formula & system & method & remark & quadrupole coupling C_Q of ¹¹⁵In [MHz] & field-gradient asymmetry η \\
\hline
a-InGaZnO$_{4}$ at a low density of 4.75 g/cm³ & In atom (with a share of the trapped electrons; neighbours O at 2.15, 2.15 and 2.22 Å; nearest metal Zn at 2.67 Å; 3.53 Å from the defect) at interstitial H (charge -1; as a hydroxyl; nearest metals Zn at 2.4 Å, In at 2.5 Å, Zn at 2.5 Å, Zn at 2.9 Å and Ga at 3.1 Å) & LAK on r2SCAN geometries & such values missed their lab check, which had only other elements; a learned potential made the glass; metals trap two of the electrons, and in HSE06 such forms are almost never as stable as charge +1 & -297 & 0.54 \\